First-principles data

r2SCAN ΔSCF on r2SCAN+rVV10 geometries run on hydroxylated α-Al2O3(1-102), with 4.1 terminal OH and 4.1 bridging OH per nm², surface Al atom (bonded to 5 O, and to Cl of the adsorbate; 1.6 Å below the adsorbate-free surface's top heavy atom) beside reacted SiCl4 (split into Cl3Si (on O) and Cl (on Al)), coverage 0.82 per nm² (remark: its lab check passed, but had no case like this; its calibration, in a metal, may not carry over; other products may be lower) finished: Al 2p3/2 core-level binding energy (CLBE, from the surface's pre-adsorption vacuum level, aligned to one measured peak) = 79.27 eV
r2SCAN ΔSCF on r2SCAN+rVV10 geometries run on pristine aluminum (111) substrate, surface Al atom (bonded to H and 6 Al; 0.3 Å above the adsorbate-free surface's top heavy atom) beside the adsorbed product of the step H2 → H* + H* (H2 dissociates at a bond to H), adsorbate coverage of 0.91 per nm² (remark: its lab check passed, but had no case like this; the product may have lower forms) finished: Al 2p3/2 BE (vs. EF, one-point calibration to experiment) = 72.62 eV, Al 2p3/2 CLS relative to the substrate component = -0.03 eV, initial-state term of ΔEB(Al 2p3/2) relative to the substrate line = -0.13 eV, relaxation contribution to the Al 2p3/2 chemical shift with respect to the substrate peak = 0.10 eV
PBEsol ΔSCF on r2SCAN+rVV10 geometries run on F/AlN(0001) at θ = 0.75 F per surface Al, surface Al atom (bonded to 3 N and F; 1.8 Å below the adsorbate-free surface's top heavy atom; Al-N 1.86 to 1.93 Å, Al-F 1.90 Å) beside intact adsorbed AlCl3, adsorbate coverage of 1.00 per nm² (remark: its lab check passed, but had no case like this; the slab has an unscreened polarization field; partly dissociated, with a bond stretched by over 18%; the slab's own field lowers the top's lines by roughly 0.55 eV against the substrate's; its calibration, in a metal, may not carry over; at best metastable, as a reacted form is lower; a bond of the surface opens) finished: Al 2p3/2 core-level binding energy (CLBE, from the surface's pre-adsorption vacuum level, aligned to one measured peak) = 80.67 eV
HSE06 ΔSCF on r2SCAN+rVV10 geometries run on hydroxylated monoclinic HfO2(-111), with 2.3 terminal OH and 2.3 bridging OH per nm², Al atom (in C3H7AlO; bonded to O, and to 3 O of the surface) of the adsorbed product of the step O-H* + O-AlMe(OiPr)* → (O)2Al(OiPr)* + CH4 (earlier: AlMe2(OiPr) monomer binds at O-H and loses Me as CH4), coverage 0.76 per nm² (remark: its lab check passed, but had no case like this; its calibration, in a metal, may not carry over; the product may have lower forms) finished: Al 2p3/2 core-level binding energy (CLBE, from the surface's pre-adsorption vacuum level, aligned to one measured peak) = 78.65 eV